First-principles data

| formula | case | method | remark | adsorption energy (negative if bound) [eV] |
|---|---|---|---|---|
| SiF$_{4}$ on amorphous SiO$_{2}$ with 4.1 OH/nm² | associative (non-dissociative) adsorption at 0.69 nm⁻² | rev-vdW-DF2//r2SCAN+rVV10 | the same calculation in r2SCAN+rVV10 missed its lab check; one small patch, and a learned potential made the glass; the surface is metastable, as it has a lower form | -0.41 |
| HI adsorption on Si(100)-2×1 with a single Cl on each atom of every dimer | associative (non-dissociative) adsorption at 0.85 nm⁻² | HSE06-D3//r2SCAN+rVV10 | not checked against measurements | -0.22 |
| SiMe3Cl adsorbed on bare monoclinic HfO2(-111) | associative (non-dissociative) adsorption at 0.76 nm⁻² | RPA+rSE@PBEsol//r2SCAN+rVV10 | not checked against measurements; at best metastable, as a reacted form is lower in r2SCAN+rVV10 | -0.87 |
| benzotriazole adsorbed on fluorinated α-Al2O3(0001), with 15.3 bridging F per nm² | associative (non-dissociative) adsorption at 0.73 nm⁻² | HSE06-D3//r2SCAN+rVV10 | not checked against measurements | -0.61 |